| crystal | symmetry | method | remark | result |
|---|---|---|---|---|
| monoclinic Y₃Ni₄Sn₂ | C2/m, No. 12 | DFT (r2SCAN) | - | field gradient Vzz (Sn) 9.10 ×10²¹ V/m²; field gradient's asymmetry (Sn) 0.32 |
| monoclinic C₁₄H₁₅NO₇ | P2₁, No. 4 | r²SCAN+rVV10 | - | formation energy -0.35 eV per atom |
| cubic TaNiIrZn | F4̄3m, No. 216 | DFT (r2SCAN) | - | mean Bader charge (Ta) 1.48 e; mean Bader charge (Ni) -0.25 e; mean Bader charge (Ir) -1.57 e; mean Bader charge (Zn) 0.34 e |
| hexagonal Sc₅Sn₃Se | P6₃/mcm, No. 193 | DFT (r2SCAN) | - | interband ε2 (3 eV) 12; interband ε2 (5 eV) 9.3 |
| orthorhombic Y₂Zn₃ | Cmcm, No. 63 | DFT (r2SCAN) | - | bulk modulus 69 GPa |
| CuSnAs2 | I-42d | DFT (r2SCAN) | metallic, and in good metals electrons carry most of the heat | bulk over shear modulus 4.56; longitudinal sound speed 3.90 km/s; transverse sound speed 1.61 km/s; mean sound speed 1.82 km/s; Debye temperature 188 K; minimum lattice thermal conductivity 0.48 W/(m K) |
| monoclinic Ag₅Au₂Te₄ | C2/m, No. 12 | r²SCAN+rVV10 | - | absorption of a small sphere in water (400 to 700 nm) 8.8 μm²/μm³; absorption of a small sphere in water (700 to 1350 nm) 5.6 μm²/μm³ |
| C2H5Cl | P21/c | r²SCAN+rVV10 | - | formation energy -0.27 eV per atom |